Computed values

Crystal, Space group, System, Functional, Result
La4As3O4, #38, "(100) surface plane, terminated by half a plane of LaO, with As beneath", DFT (r2SCAN), scalar surface stress ½ Tr f (positive if tensile) 0.4 N/m
Ni2TiO4, Fd-3m, "(111) surface, ending in half a plane of Ni over 4 O", r2SCAN+U, sphere-integrated magnetic moment of the topmost nickel atoms 1.53 Bohr magnetons